First-principles data

Calculations on a (11-20)-oriented HfTaC2 surface [R-3m] (6.3 Å thick film) with SevenNet-0 (machine-learned potential) yield a surface energy per unit area of 2.93 J m⁻². Calculations on K2Na2OI2 [I4/mmm] with MACE-MPA-0 (machine-learned potential) yield a mean atomic volume of 32.1 Å3/atom. Calculations on the (110) surface of Hf2PtCu [P4/mmm] (9.4 Å film) with r²SCAN yield a calculated band gap of 0.00 eV. With PET-MAD-S 1.6 (machine-learned potential), we obtain for neutral Ge_Si (next to 5 Ge, 2 Mo and 3 W) in ordered W0.5Mo0.5GeSi [Cm] (36-atom supercell, referenced to the pure elements) an energy of formation of 0.61 eV.